According to harmonic transition-state theory on RPBE//rev-vdW-DF2, the reaction CH3N(CH2)CH2* → CH2N(CH2)CH2* + H* on Al/Cu-terminated η2-CuAl(001) (axes b < c < a) has a log10(kf/s⁻¹) at 200 °C of 0.8, a log10(kf/s⁻¹) at 300 °C of 3.0, a log10(kf/s⁻¹) at 400 °C of 4.6 and a base-10 logarithm of the per-site reverse rate constant in s⁻¹ at 300 °C and unit coverages of 7.6.